Computed values

We ran DFT (PBEsol) on a 2-atom Ir cluster on a free monolayer of MoS2, with one top S in 16 missing (lowest form found, unreacted with the surface) (remark: the same calculation in r2SCAN+rVV10 missed its lab check) and found that its ΔE per atom relative to bulk metal is 2.40 eV and its mean adsorption energy per atom relative to free atoms (positive = exothermic) is 5.97 eV.

When a 3-atom Au cluster on bare TiN(100) (lowest form found, unreacted with the surface) is calculated with r²SCAN+rVV10 (remark: this method missed its lab check), the ΔE per atom relative to bulk metal is 0.87 eV and the mean adsorption energy per atom relative to free atoms (positive = exothermic) is 2.95 eV.

We ran r²SCAN+rVV10 on Ta 6-mer on clean Si(100) reconstructed p(2×2) with buckled dimers (lowest form found, unreacted with the surface) (remark: this method missed its lab check; an atom lies within the surface; a larger cell may hold a lower, longer shape; rests on an intact structure that is metastable against reacting with the surface; the flat form isn't level) and found that its ΔE per atom relative to bulk metal is 1.02 eV, its mean adsorption energy per atom relative to free atoms (positive = exothermic) is 7.29 eV, its dissociation energy into adsorbed 4-atom and 2-atom clusters is 1.28 eV and its dissociation energy into adsorbed 3-atom and 3-atom clusters is 1.91 eV.